Simulation summary

| Compound | Space group | Case | Functional | Remark | Result |
|---|---|---|---|---|---|
| α-cristobalite SiO₂(101) with a single-silanol density of 4.9 nm⁻² | - | band of the bend of CH bonded to two C and Hf (mixed with the C-C stretch of CH bonded to two C and Hf; the 2nd highest in wavenumber of 5 such; 4 modes per cell) at the reacting site after the step O-H* + Hf(MeCp)2Me(OMe) → O-Hf(MeCp)2(OMe)* + CH4, 1.6 nm² cell | r2SCAN+rVV10 | the product may have lower forms | share of the assigned vibration in the band 59 % |
| oxidation of the Si-Si bond in the SiGe cluster model SiF₃-Si(SiH₃)(GeH₃)₂ by aqueous H₂O₂ | - | 3 further explicit waters, etchant at 1 mol/L, multistep oxidation | PBE0-D3(BJ)/SMD//B3LYP-D4 | this method missed its lab check; the change with temperature is unreliable | common logarithm of the transition-state theory (TST) rate per bond per second in 1 molar etchant at 80 °C 4.2 |
| otherwise H-covered Si(110) | - | band of the symmetric Ge-H stretch of GeH3 bonded to Ge (mixed with the symmetric Ge-H stretch of GeH3 bonded to Si; one mode per cell) at the reacting site after the step Ge2H6(g) → GeH3* + GeH3* (at two bonded surface atoms (bare Si and bare Ge)), 1.3 nm² cell | PBEsol | not checked against measurements; the product may have lower forms; rough, from few k-points | in-plane IR intensity per cell (x + y) 1.6 km/mol |
| monoclinic HfO2 | P21/c | Sc on Hf's site next to Y on Hf's site, charge -1, spin 1/2, about C1 symmetry, nucleus: Y with 7 O at 2.18 to 2.37 Å, part of the defect, 3.63 Å from the atom with the most spin | r2SCAN on HSE06 geometries | this charge is never the stable one; the isotropic part lacks core polarization | isotropic hyperfine constant a of yttrium-89 0.87 MHz; A_dip(⁸⁹Y) (A∥ = A_iso + 2A_dip) 0.06 MHz |
| SiH₄ adsorbed on Si-terminated CoSi₂(111) precovered with 0.7 iPr-dad per nm² | - | 1.49 nm² cell, iPr-dad: 1,4-diisopropyl-1,4-diazabutadiene | optB88-vdW//rev-vdW-DF2 | the same calculation in rev-vdW-DF2 missed its lab check on clean surfaces; the clean surface's cell may differ in width | adsorption energy penalty vs. the clean surface (positive = weaker binding) -0.08 eV |
| bare Au(111) | - | ordered monolayer of the carboxylic acid C13H23F3O2 (R-COOH → RCOO* + ½ H2, R = 12,12,12-trifluorododecyl), 3.92 molecules per nm², 2 per cell | optB88-vdW on rev-vdW-DF2 geometries | not checked against measurements; noisy by about 0.05 eV; without the herringbone reconstruction | work function of the unfunctionalized surface 5.51 eV |
| bare Ni(111) surface | - | ordered monolayer of the phosphonic acid C11H23O3P (R-PO(OH)2 → RPO3H* + ½ H2, R = undec-10-enyl), 4.81 molecules per nm², 1 per cell | rev-vdW-DF2 | this kind of calculation missed its lab check; such tilts were far too large | chain tilt θ_t away from the perpendicular to the surface 19 ° |
| diamond(111), with one H on each top C atom, after adsorbing 1.1 O per nm² | - | reaction 1/2 O2(g) → O(surface), 0.88 nm² cell | RPBE//r2SCAN+rVV10 | r2SCAN+rVV10 missed its lab check on metals | coverage-averaged reaction energy, 0 → this coverage -1.20 eV |